First-principles data

We ran DD-r2SCANH with spin-orbit coupling on KSi3As3 (Cmc21) and found that its DD-r²SCANH E$_g$(min. direct) − E$_g$(fundamental) is 0.04 eV.

We ran DD-r2SCANH with spin-orbit coupling on BeAl$_2$Se$_4$ (I$\bar{4}$, #82) and found that its DD-r²SCANH E$_g$(min. direct) − E$_g$(fundamental) is 0.00 eV.

When BeTe (P6$_3$mc, #186) is calculated with DD-r2SCANH with spin-orbit coupling, the DD-r²SCANH E$_g$(min. direct) − E$_g$(fundamental) is 0.84 eV.

We ran DD-r2SCANH with spin-orbit coupling on c-Zr3N4 (I-43d) and found that its DD-r²SCANH E$_g$(min. direct) − E$_g$(fundamental) is 0.00 eV.

When Be2GeSiN4 (I-42m) is calculated with DD-r2SCANH with spin-orbit coupling, the DD-r²SCANH E$_g$(min. direct) − E$_g$(fundamental) is 0.00 eV.

When Be$_4$B$_6$O$_{12}$Se (I$\bar{4}$3m, #217) is calculated with DD-r2SCANH with spin-orbit coupling, the DD-r²SCANH E$_g$(min. direct) − E$_g$(fundamental) is 0.00 eV.

We ran DD-r2SCANH with spin-orbit coupling on WMoS$_4$ (P$\bar{6}$m2, #187) and found that its DD-r²SCANH E$_g$(min. direct) − E$_g$(fundamental) is 0.36 eV.

When LaAcO$_2$Te (Cmcm, #63) is calculated with DD-r2SCANH with spin-orbit coupling, the DD-r²SCANH E$_g$(min. direct) − E$_g$(fundamental) is 0.10 eV.